Computed values

We ran r2SCAN+U on Np2BrF6 (C2/m) and found that its number of 2p electrons per fluorine atom in filled states is 5.5 and its occupied F 2p band center relative to the valence band maximum is -5.11 eV.

We ran r2SCAN on CsK2(CO3)2 (C2/m) and found that its number of 2p electrons per oxygen atom in filled states is 4.7 and its occupied O 2p band center relative to the Fermi level is -3.16 eV.

When ordered Ba3AsSe0.5S0.5 (P2_1/c) is calculated with r2SCAN+rVV10, the number of 5p electrons per barium atom in filled states is 6.0, the occupied Ba 5p band center relative to the valence band maximum is -14.39 eV, the number of 4s electrons per arsenic atom in filled states is 1.8, the occupied As 4s band center relative to the valence band maximum is -9.91 eV, the number of 4p electrons per arsenic atom in filled states is 4.9 and the occupied As 4p band center relative to the valence band maximum is -1.93 eV.

When Rb3PuO4 (P2/c) is calculated with r2SCAN+U, the number of 2p electrons per oxygen atom in filled states is 4.9 and the occupied O 2p band center relative to the valence band maximum is -2.10 eV.

When La2Ru2Ga (C2/c) is calculated with r2SCAN, the number of 4s electrons per gallium atom in filled states is 1.2, the occupied Ga 4s band center relative to the Fermi level is -6.66 eV, the number of 4p electrons per gallium atom in filled states is 2.0 and the occupied Ga 4p band center relative to the Fermi level is -2.44 eV.

We ran r2SCAN+rVV10 on C12H11BrN2O2 (P-1) and found that its number of 2p electrons per carbon atom in filled states is 2.7, its occupied C 2p band center relative to the valence band maximum is -5.34 eV, its number of 1s electrons per hydrogen atom in filled states is 0.7, its occupied H 1s band center relative to the valence band maximum is -5.96 eV, its number of 2p electrons per oxygen atom in filled states is 4.5 and its occupied O 2p band center relative to the valence band maximum is -4.31 eV.

We ran r2SCAN+rVV10 on PtTeS (C2/m) and found that its number of 5d electrons per platinum atom in filled states is 8.5, its occupied Pt 5d band center relative to the Fermi level is -4.56 eV, its number of 5s electrons per tellurium atom in filled states is 1.9, its occupied Te 5s band center relative to the Fermi level is -12.19 eV, its number of 5p electrons per tellurium atom in filled states is 3.9 and its occupied Te 5p band center relative to the Fermi level is -4.16 eV.

We ran r2SCAN on YCu4In (F-43m) and found that its number of 4d electrons per yttrium atom in filled states is 2.4, its occupied Y 4d band center relative to the Fermi level is -3.06 eV, its number of 3d electrons per copper atom in filled states is 9.7, its occupied Cu 3d band center relative to the Fermi level is -3.19 eV, its number of 5s electrons per indium atom in filled states is 1.2 and its occupied In 5s band center relative to the Fermi level is -6.29 eV.

We ran r2SCAN on Y3RhAu2In3 (P-62m) and found that its number of 4d electrons per yttrium atom in filled states is 2.1, its occupied Y 4d band center relative to the Fermi level is -2.38 eV, its number of 4d electrons per rhodium atom in filled states is 8.5, its occupied Rh 4d band center relative to the Fermi level is -2.12 eV, its number of 5d electrons per gold atom in filled states is 9.5 and its occupied Au 5d band center relative to the Fermi level is -5.15 eV.

We ran r2SCAN on MgZn2Ga2 (I4/mmm) and found that its number of 3d electrons per zinc atom in filled states is 10, its occupied Zn 3d band center relative to the Fermi level is -7.68 eV, its number of 4s electrons per gallium atom in filled states is 1.4, its occupied Ga 4s band center relative to the Fermi level is -6.89 eV, its number of 4p electrons per gallium atom in filled states is 3.3 and its occupied Ga 4p band center relative to the Fermi level is -3.19 eV.

We ran r2SCAN+rVV10 on Ag2CuBrCl2 (Cmc2_1) and found that its number of 3p electrons per chlorine atom in filled states is 5.6 and its occupied Cl 3p band center relative to the valence band maximum is -3.88 eV.

We ran r2SCAN on VMoCrMn (F-43m) and found that its number of 3d electrons per manganese atom in filled states is 5.8 and its occupied Mn 3d band center relative to the Fermi level is -2.58 eV.

When Nb4GaSi (P4/mcc) is calculated with r2SCAN, the number of 4d electrons per niobium atom in filled states is 4.2, the occupied Nb 4d band center relative to the Fermi level is -2.13 eV, the number of 4s electrons per gallium atom in filled states is 1.0, the occupied Ga 4s band center relative to the Fermi level is -7.25 eV, the number of 4p electrons per gallium atom in filled states is 2.3 and the occupied Ga 4p band center relative to the Fermi level is -3.01 eV.

When NaAg2Cd4 (I4/mmm) is calculated with r2SCAN, the number of 4d electrons per silver atom in filled states is 9.9, the occupied Ag 4d band center relative to the Fermi level is -5.02 eV, the number of 4d electrons per cadmium atom in filled states is 10 and the occupied Cd 4d band center relative to the Fermi level is -9.34 eV.

We ran r2SCAN on Rb3Na2ScF9 (P-3m1) and found that its number of 4p electrons per rubidium atom in filled states is 6.0, its occupied Rb 4p band center relative to the Fermi level is -6.92 eV, its number of 3d electrons per scandium atom in filled states is 1.1, its occupied Sc 3d band center relative to the Fermi level is -1.84 eV, its number of 2p electrons per fluorine atom in filled states is 5.7 and its occupied F 2p band center relative to the Fermi level is -1.15 eV.

When Bi2ZnPtO6 (P2_1/c) is calculated with r2SCAN, the number of 5d electrons per platinum atom in filled states is 7.7, the occupied Pt 5d band center relative to the valence band maximum is -3.86 eV, the number of 2p electrons per oxygen atom in filled states is 5.0 and the occupied O 2p band center relative to the valence band maximum is -3.56 eV.